Calculated properties

NbSeS [P3m1], 4 + 4 superlattice / GFN1-xTB (tight binding) / volume 16 Å3/atom
Ga2PdLaSi [Imm2] / r2SCAN meta-GGA / average DOS within approximately ±0.4 eV of the Fermi level 0.258 states/eV per atom
K2RbCs3As2 [P3m1] / PET-OMAD-S (machine-learned potential) / volume 42 Å3/atom
BiMnNi6 [R-3m], SL with (m, n) = (2, 2) / PBEsol+DMFT / calculated E_gap 0.0 eV
Zn2YLaAs2O2 [P21/m], SL with (m, n) = (2, 2) / SevenNet-l3i5 (machine-learned potential) / ΔE_f -1.9 eV atom⁻¹
calcium peroxide [I4/mmm] / B1WC / calculated E_gap 4.7 eV
Sc2LiNaS4 [P3m1], SL with (m, n) = (3, 3) / GGA-PBEsol / ΔE_f -1.8 eV atom⁻¹
BaAg2 [P6/mmm] / GGA-PBEsol / average DOS within approximately ±0.4 eV of the Fermi level 0.440 states/eV per atom
CsBiTe2 [R3m] / HSE06 hybrid DFT (remark: doubtful) / directional harmonic mean hole mass ⟨1/m_h*⟩⁻¹ 1.695 m₀
Ni3CoSe2S2 [Cmm2], SL with (m, n) = (1, 1) / GGA-PBEsol / Θ_D (elastic) 273.1 K
MoSi2-type ZnTi2 [I4/mmm] / r2SCAN meta-GGA / ρ 5.542 g/cm^3 / average nearest-neighbor distance 2.748 Å / length of lattice vector a 3.023 Å / c 10.57 Å / mean separation ⟨d⟩ between zinc and its 8 closest neighbors 2.748 Å [experiment: a = 3.04, c = 10.7 Å (MoSi2 type)]
Pd4YCaSi2P2 [P4mm], SL with (m, n) = (1, 1) / SevenNet-l3i5 (machine-learned potential) / ΔE_f -0.9 eV atom⁻¹
W4B3C3 [C2/m], SL with (m, n) = (2, 2) / HSE06 hybrid DFT / average DOS within approximately ±0.4 eV of the Fermi level 0.244 states/eV per atom
Cu2Co8NbTa [P-4m2], SL with (m, n) = (1, 1) / WC / volume 12 Å3/atom
InB2 [P6/mmm] / PBEsol+SOC / volume 12 Å3/atom
PdPtW [Imm2] / RPA@r²SCAN / ΔE_f -0.2 eV atom⁻¹